Calculated properties

r2SCAN+rVV10 with HSE06 band edges run on cubic TaC(100)/cubic PtAs2(100) (remark: this method failed a lab check: a barrier's change between two metals on one substrate) finished: n-type Schottky barrier height = 0.45 eV
r2SCAN+rVV10 with HSE06 band edges run on cubic Co(100)/cubic FeS2(100) (remark: this method failed a lab check: a barrier's change between two metals on one substrate) finished: n-type Schottky barrier height = 0.34 eV, p-type Schottky barrier height = 1.90 eV
r2SCAN+rVV10 run on cubic Gd2O3(110) on cubic Y2O3(110) finished: interface separation energy = 3.05 J/m^2, d_min (film–substrate) = 2.25 Å, interface dipole potential = -0.24 eV
r2SCAN+rVV10 with dielectric-dependent hybrid r2SCAN band edges run on P-4m2 AlGaAs2(112) [zincblende (110)] on I-42d AgInS2(110), fit 2 (remark: not checked against measurements) finished: VBO (AlGaAs2 relative to AgInS2) = 0.76 eV, CBO (AlGaAs2 relative to AgInS2) = 0.85 eV
r2SCAN+rVV10 run on monoclinic Ba3As14(010) on orthorhombic BaTiO3(010) finished: interface separation energy = 0.29 J/m^2, d_min (film–substrate) = 1.78 Å, interface dipole potential = 0.51 eV
r2SCAN+rVV10 with HSE06 band edges run on cubic PdSb2(100)/tetragonal MgF2(100) (remark: this method failed a lab check: a barrier's change between two metals on one substrate) finished: n-type Schottky barrier height = 3.30 eV, p-type Schottky barrier height = 6.34 eV
r2SCAN meta-GGA run on crystalline Mo3WN4 on amorphous Al2O3 with 4.5 O/nm² between them (remark: a learned potential made the glass) finished: vacuum work function of the separated metal slab = 5.578 eV
r2SCAN+rVV10 run on cubic HfO2(110) on W(110) [Im-3m] (remark: an idealized interface; this method failed its lab check) finished: frozen-ion A/C of the interface = -1.2 m²/F, ΔEOT in the optical (ion-clamped) limit = -0.4 Å
r2SCAN+rVV10 run on orthorhombic CaZrO3(001) on cubic Ta(110) (remark: this method missed its lab check) finished: static dielectric constant ε_⊥ of the film perpendicular to its plane = 28.6
r2SCAN+rVV10 run on tetragonal CuInSe2(101) on orthorhombic AlO2H(100) finished: interface separation energy = 0.23 J/m^2, d_min (film–substrate) = 2.39 Å, interface dipole potential = 0.61 eV
r2SCAN+rVV10 with HSE06 band edges run on trigonal SiO2(10-10)/monoclinic TaON(100) interface finished: VBO (SiO2 relative to TaON) = -2.04 eV, CBO (SiO2 relative to TaON) = 2.75 eV
r2SCAN meta-GGA run on amorphous Al0.6Si0.4O1.7 on monolayer WS2 (remark: a learned potential made the glass; this method failed its lab check) finished: mass density of the insulator = 2.423 g/cm³, optical dielectric constant of the insulator = 2.313
r2SCAN meta-GGA run on SiO2(amorphous)/HfO2(largely crystalline) with a layer of 50% B–50% Pa mixed oxide containing 3.6×10¹⁴ cations/cm² (remark: a learned potential made the glass; this method failed its lab check) finished: threshold voltage shift = -0.231 V, thickness increment Δt = 1.426 Å, energy per cation with respect to the bulk crystalline oxide = 0.274 eV
r2SCAN+rVV10 run on P63/mmc Ru(0001) on P42/mnm Bi2MgO6(101) (remark: this method failed a lab check: work of separation) finished: interface separation energy = 4.30 J/m^2
r2SCAN+rVV10 run on cubic GeTe(100) on hexagonal CuAlO2(10-10) finished: interface separation energy = 0.50 J/m^2, d_min (film–substrate) = 2.65 Å, interface dipole potential = -0.08 eV
r2SCAN+rVV10 with dielectric-dependent hybrid r2SCAN band edges run on tetragonal AgAlS2(101)/tetragonal MgSiAs2(101) interface, fit 2 (remark: this method missed its lab check) finished: VBO (AgAlS2 relative to MgSiAs2) = -0.81 eV, CBO (AgAlS2 relative to MgSiAs2) = 1.02 eV